First-principles data

Formula, System, Method, Remark, Energy of the initial state relative to the neutral passivated site alone and NH3 in the gas [eV], Energy of the transition state relative to the neutral passivated site alone and NH3 in the gas [eV], Energy of the final state relative to the neutral passivated site alone and NH3 in the gas [eV]
near-interface Si dangling bond with two C and one N back-bonds at nitrided SiO2 on 4H-SiC(11-20), "0.6 Å into the 4H-SiC from interface 1, total charge 0, reaction: Si-H + NH3 → Si-NH2 + H2", r²SCAN, one path at one site in one model; not checked against measurements, 0.72, 4.30, 0.01